Simulation summary

Task: estimate the PET-OMat-S (machine-learned potential) result for ordered In$_{0.5}$Ga$_{0.5}$P$_{0.5}$As$_{0.5}$ (space group No. 160) (biaxially strained by +2% in the (0001) plane).
Answer: average volume per atom 26 Å3/atom

Task: estimate the DFT (PBE) result for CaPdF6 (space group R-3) (remark: doubtful).
Answer: birefringence (n$_e$ − n$_o$) 0.034

Task: estimate the DFT (PBE) result for In$_2$NAs (space group No. 160) (biaxially strained by -1.5% in the (11-20) plane).
Answer: unit-cell parameter a 3.898 Å, cell length c 19.72 Å, volumetric mass density 6.033 g/cm3, average nearest-neighbor distance ⟨d$_{NN}$⟩ 2.304 Å, shortest N–neighbor distance in the first coordination shell 2.173 Å and distance from nitrogen to the furthest atom in its first coordination sphere 2.343 Å

Task: estimate the DFT (PBE) result for Cd2HgZn2S5 (space group Cm) (-0.5% uniaxial strain along [010]).
Answer: average volume per atom 24 Å3/atom